{"formula": "Ca2HfNbN4", "sg": "P2/m", "xc": "r2SCAN", "minimum Nb–N interatomic distance [angstrom]": 2.17, "minimum Hf–N interatomic distance [angstrom]": 2.22, "minimum Ca–N interatomic distance [angstrom]": 2.43}
{"formula": "Fe4Pt5Cu", "sg": "P4/mmm", "xc": "r2SCAN", "3d-projected electron count per Fe site in the occupied bands": 6.5, "occupied Fe 3d band center relative to the Fermi level [eV]": -3.34, "5d-projected electron count per Pt site in the occupied bands": 9.1, "occupied Pt 5d band center relative to the Fermi level [eV]": -3.67, "3d-projected electron count per Cu site in the occupied bands": 9.7, "occupied Cu 3d band center relative to the Fermi level [eV]": -2.38}
{"formula": "YFe2Al2B", "sg": "P4/mmm", "xc": "r2SCAN", "Drude plasma frequency [eV]": 2.47, "√⟨v_F²⟩ [×10⁵ m/s]": 2.63, "product of electrical resistivity ρ and carrier mean free path λ [×10⁻¹⁶ Ω m²]": 23.2, "minimum plasma energy ħω_p [eV]": 2.39, "Drude plasma energy (maximum over directions) [eV]": 2.51, "ρλ product along the best axis [×10⁻¹⁶ Ω m²]": 22.6}
{"formula": "Ca2CoPt3Ge4", "sg": "P-4m2", "xc": "r2SCAN", "elastic constant C11 [GPa]": 157, "elastic constant C12 [GPa]": 70.3, "elastic constant C13 [GPa]": 103, "elastic constant C33 [GPa]": 170, "elastic constant C44 [GPa]": 42.7, "elastic constant C66 [GPa]": 29.4}
{"formula": "YbCo2Al8", "sg": "Pbam", "xc": "r2SCAN", "DOS at the Fermi level [per eV per atom]": 0.25}
{"formula": "MnNbCl6", "sg": "C2/c", "xc": "r²SCAN+U+rVV10 shifted to the HSE06 gap", "calculated optical absorption onset relative to E_g [eV]": 0.06, "direct absorption edge (α = 10 μm⁻¹) [eV]": 1.75, "direct optical absorption coefficient α at λ = 589 nm [per μm]": 0.17, "ideal solar cell efficiency for a 0.5 μm thick absorber with direct absorption only [%]": 13.7}
{"formula": "In3Sn", "sg": "C2/m", "xc": "r2SCAN", "imaginary part of the interband dielectric function at 0.5 eV": 145, "imaginary part of the interband dielectric function at 0.75 eV": 84, "imaginary part of the interband dielectric function at 1 eV": 48, "imaginary part of the interband dielectric function at 1.25 eV": 36, "imaginary part of the interband dielectric function at 1.5 eV": 36, "imaginary part of the interband dielectric function at 2 eV": 18}
{"formula": "V6CoAs", "sg": "Pm-3", "xc": "r2SCAN", "DOS at the Fermi level [per eV per atom]": 1.14}